{"formula": "tetragonal ScTiCoPd4Pt", "sg": "#123", "case": "double counting: fixed, bands: r2scan, kelvin: 600", "xc": "r2SCAN+DMFT at 600 K with a fixed double counting", "minimum of the magnetic-ion character at the VBM and at the CBM (DMFT, 0 if gapless or if the gap is set by a wide band) [%]": 0.00}
{"formula": "1T-MoS2", "sg": "P-3m1", "xc": "r2SCAN+DMFT at 600 K with a fixed double counting", "minimum of the magnetic-ion character at the VBM and at the CBM (DMFT, 0 if gapless or if the gap is set by a wide band) [%]": 0.00}
{"formula": "Ga2V5S8", "sg": "P1", "case": "double counting: fixed, bands: pbesol, kelvin: 600", "xc": "PBEsol+DMFT at 600 K with a fixed double counting", "minimum of the magnetic-ion character at the VBM and at the CBM (DMFT, 0 if gapless or if the gap is set by a wide band) [%]": 0.00}
{"formula": "tetragonal MnSi2", "sg": "#123", "case": "double counting: fixed, bands: pbesol, kelvin: 600", "xc": "PBEsol+DMFT at 600 K with a fixed double counting", "minimum of the magnetic-ion character at the VBM and at the CBM (DMFT, 0 if gapless or if the gap is set by a wide band) [%]": 0.00, "mean long-time local moment on manganese in dynamical mean-field theory [μB]": 0.47}